DFT results

With r2SCAN, we obtain for MnRhTiTe4 [P1, #1] a mean Bader atomic volume of manganese of 13.7 Å³, a mean Bader atomic volume of rhodium of 17.9 Å³, a mean Bader atomic volume of titanium of 11.3 Å³ and a mean Bader atomic volume of tellurium of 32.2 Å³.
With r2SCAN+rVV10, we obtain for Ba6BiSe2At3 [C2/m, #12] a number of electrons in occupied 4p states per Se atom of 5.4, an occupied Se 4p band center relative to the Fermi level of -3.90 eV, a number of electrons in occupied 6p states per At atom of 5.7 and an occupied At 6p band center relative to the Fermi level of -5.18 eV.
With HSE06, we obtain for Li2FeP2O7 [P21, #4] a calculated smallest direct gap of 4.18 eV.
With r2SCAN, we obtain for CsCl-type YAl a bare Drude plasma energy of 3.77 eV, an energy of the lowest plasmon mode of 13.70 eV, an interband threshold energy E_ib of 0.43 eV, a plasmonic quality factor −ε_1/ε_2 at 633 nm of 0.05, an absorptance averaged over the solar spectrum in the opaque limit of 42 % and a VLT (10 nm film) of 15 %.
Calculations on CaLa2Te4 [P2/m] with r2SCAN+rVV10 yield a principal component of the electric field gradient at the calcium site of -1.06 ×10²¹ V/m², a quadrupole asymmetry parameter for calcium of 0.09, a size of the Ca NMR quadrupolar coupling C_Q of 1.05 MHz and a max. NQR freq. (Ca) of 0.224 MHz.
Calculations on KZnMnBr5 [C2/c, #15] with HSE06 yield a calculated smallest direct gap of 4.48 eV.
With r2SCAN, we obtain for NbCuZn [P21/m, #11] a bare Drude plasma energy of 5.08 eV, a smallest principal Drude plasma energy ħω_p of 4.24 eV, an energy of the lowest plasmon mode of 16.44 eV, a plasmonic quality factor −ε_1/ε_2 at 633 nm of 0.27, an absorptance averaged over the solar spectrum in the opaque limit of 35 % and a VLT (10 nm film) of 23 %.
Calculations on Y11Mg9Ni4 [Cmmm] with r2SCAN yield a DOS at E_F of 0.92 per eV per atom.
With r2SCAN+rVV10, we obtain for CsTbZnTeSe2 [Cmcm, #63] an electron band mass of 0.58 m₀.
Calculations on C5H5F5O2Zn [P-1, #2] with r2SCAN+rVV10 shifted to the HSE06 gap yield a static refractive index n(0) of 1.55, an electronic contribution to the dielectric constant of 2.41, a n(589 nm) of 1.57, a static electronic birefringence of 0.074, a birefringence (λ = 589 nm) of 0.080 and an Abbe number of 46.
Calculations on ZrCu6Ga6 [Immm, #71] with r2SCAN yield a CIE 1976 lightness of 79, a color coordinate a* of 2, a b* (CIELAB color) of -2 and a colour coordinate C* (CIELAB) of 3.
Calculations on CsAuGa2 [Cmcm, #63] with r2SCAN yield a mean Bader atomic volume of cesium of 39.2 Å³, a mean Bader atomic volume of gold of 28.6 Å³ and a mean Bader atomic volume of gallium of 24.2 Å³.
Calculations on PtAu(SO4)2 [C2/m, #12] with r2SCAN yield a D_calc of 5.47 g/cc.
With r2SCAN+rVV10, we obtain for Na3BaSr2Sb3 [Amm2, #38] an elastic tensor component C11 of 68.2 GPa, an elastic tensor component C12 of 18.9 GPa, an elastic tensor component C13 of 18.9 GPa, an elastic tensor component C22 of 58.6 GPa, an elastic tensor component C23 of 14.4 GPa and an elastic tensor component C33 of 54.7 GPa.
Calculations on ordered CsK0.5Na0.5S [Ibam, #72] with r2SCAN+rVV10 yield an electron band mass of 0.43 m₀.
With r2SCAN+U, we obtain for orthorhombic thulium cobaltite an n-type DOS effective mass of 3.4 m₀, an effective conduction band density of states (300 K) of 1.6e+20 cm⁻³, an energy separation between the two lowest conduction bands of 0.00 eV, a hole effective mass of 5.9 m₀, a hole DOS effective mass of 15 m₀ and an effective density of states at the valence band edge at 300 K of 1.4e+21 cm⁻³.